Computed values

crystal & symmetry & case & theory & remark & result \\
\hline
CuSbTe & No. 62 & (110)-oriented surface, 8.2 Å film & DFT-PBEsol & - & IP 4.80 eV \\
Cr2Ga2S5Se & No. 8 & - & rev-vdW-DF2 & - & ΔEf -0.74 eV atom⁻¹ \\
Cd5HgTe6 & No. 5 & (100)-oriented surface, 6.9 Å film & DFT-r2SCAN & - & conduction band minimum below the vacuum level 3.64 eV \\
sodium tetraselenide & No. 122 & S dopant on a Se site (4-fold site), 1 in 32 & DFT-r2SCAN & - & computed largest gap near EF 1.491 eV; computed energy separation between the highest filled and lowest empty states 1.491 eV \\
GeNiSr2 & No. 160 & neutral Sr vacancy defect (site 1 of 2), 28-atom cell, from the pure elements & r2SCAN+rVV10 & - & E_form 2.40 eV \\
ScTi3Co16Au4 & P-43m & - & DFT-PBEsol & - & ΔEf -0.17 eV atom⁻¹ \\
CaTl3 & Pm-3m & (111) surface, 22.0 Å film & DFT-r2SCAN & - & mean nearest-neighbour distance 3.356 angstrom; film thickness measured between the outermost atomic centers 19.64 angstrom; shortest interatomic contact 3.313 angstrom \\
Ge2PdPt5Si & No. 38 & (010)-oriented surface, 22.8 Å film & DFT-r2SCAN & - & mean nearest-neighbour distance 2.470 angstrom; film thickness measured between the outermost atomic centers 21.19 angstrom; shortest interatomic contact 2.393 angstrom \\
AuLa2Pt2 & No. 127 & (101)-oriented surface, 12.1 Å film & vdW-DF-cx & doubtful & electronic density of states near the Fermi level (within about 0.2 eV) 0.592 states/eV per atom \\
ScRuIn & I4mm & (110) surface, 7.1 Å film & DFT-r2SCAN & - & workfunction 4.16 eV \\
As3Cd2PSn2 & No. 5 & - & SevenNet-0 (machine-learned potential) & - & V/N 28.5 Å3/atom \\
NbSi6TaW & No. 42 & - & rev-vdW-DF2 & - & electronic density of states near the Fermi level (within about 0.4 eV) 0.256 states/eV per atom \\
GaLiO6Si2 & No. 15 & Bi dopant on a Si site, 1 in 8 & DFT-HSE06 & - & computed largest gap near EF 2.948 eV; computed energy separation between the highest filled and lowest empty states 1.535 eV; total magnetization of the cell 1 Bohr magnetons; maximum atom-resolved spin moment 0.266 Bohr magnetons \\
Ba4In2O & No. 141 & - & DFT-HSE06 & - & computed Eg 0.00 eV \\
Sb4Te3 & No. 166 & P dopant on a Te site (3-fold site), 1 in 12 & PET-OMAD-S (machine-learned potential) & - & substitution energy E_sub 0.60 eV \\
Ta4Ti & No. 166 & Hf dopant on a Ti site, 1 in 7 & DFT-r2SCAN & - & electronic density of states near the Fermi level (within about 0.4 eV) 1.412 states/eV per atom \\
AuY & No. 63 & (100)-oriented surface, 7.4 Å film & r2SCAN+SOC & - & workfunction 3.29 eV \\
AuMgSr & No. 62 & - & DFT-PBEsol & - & Debye temperature from elastic constants 191.6 K \\
InKSe & No. 63 & (100)-oriented surface, 12.1 Å film & DFT-PBEsol & - & specific surface energy 0.56 J/m² \\
NbZnGa & P4/nmm & (100) surface, 7.3 Å film & DFT-HSE06 & - & electronic density of states near the Fermi level (within about 0.2 eV) 0.427 states/eV per atom \\
Pb4S2SeTe & No. 99 & I dopant on a Te site, 1 in 4 & DFT-HSE06 & - & computed largest gap near EF 0.878 eV; computed energy separation between the highest filled and lowest empty states 0.000 eV \\
Ba2LaO6Ta & No. 148 & Co dopant on a Ta site, 1 in 4 & DFT-r2SCAN & - & cell parameter a 6.088 angstrom; lattice constant c 14.78 angstrom; average of the 6 shortest interatomic distances from the doping site 1.890 angstrom; change in cell volume per atom -2.370 % \\
Zr3Nb2N5 & C2/m & (110) surface, 12.0 Å film & WC & - & workfunction 2.93 eV \\
Al3Co3Li3Nb2Ta & No. 9 & - & DFT-r2SCAN & - & bulk modulus K 138 GPa \\